First-principles data

RhPdAuBi (F-43m) | r2SCAN | 4d-projected local density of states at the Fermi level per eV per rhodium atom: 1.48 | 4d-projected local density of states at the Fermi level per eV per palladium atom: 0.41 | 5d-projected local density of states at the Fermi level per eV per gold atom: 0.15 | 6s-projected local density of states at the Fermi level per eV per bismuth atom: 0.15 | 6p-projected local density of states at the Fermi level per eV per bismuth atom: 0.44